NiSn6Bi in C2/m, (110) surface, 10.3 Å film | PBEsol | DOS near EF (about ±0.2 eV): 0.499 states/eV per atom